| Formula | Space group | Method | V/N [Å³/atom] |
|---|---|---|---|
| La3N4H3 | R3m | DFT (r2SCAN) | 14.6 |
| Be2TeSe | Cmmm | r²SCAN+rVV10 | 20.6 |
| K2VSbSe2S3 | Ama2, #40 | r²SCAN+rVV10 | 28.9 |
| Pb2VO4 | P4_2/mbc, #135 | DFT (r2SCAN) | 15.8 |
| Ni3Pt11 | P2/m, #10 | DFT (r2SCAN) | 14.6 |
| Ti3V2O9 | C2/c, #15 | hybrid DFT (HSE06) | 10.3 |
| Ca4HfN4 | P-1 | DFT (r2SCAN) | 16.8 |
| SiAsS | P222_1, #17 | HSE06+D3 | 21.5 |